Simulation summary

Task: estimate the r2SCAN meta-GGA result for FeO(OH) (space group No. 160).
Answer: largest atomic moment 3.83 μB, magnetisation 0.00 T and lead of parallel spins over the best other order -86 meV per magnetic atom
As measured, FeO(OH) (α (goethite), Pnma) has an ordered moment of 4 μB (for Fe). As measured, FeO(OH) (α, goethite, Pnma) has a saturation magnetisation of 0.0025 T (298 K, approximate, weak ferromagnetism of antiferromagnet).

Task: estimate the r2SCAN meta-GGA result for Mg<sub>3</sub>Ti<sub>5</sub>C<sub>2</sub>O<sub>4</sub> (space group No. 166).
Answer: largest atomic moment 0.71 μB, magnetisation 0.00 T, size of the spin polarisation at Fermi level 0.0 % and lead of parallel spins over the best other order -14.2 meV per magnetic atom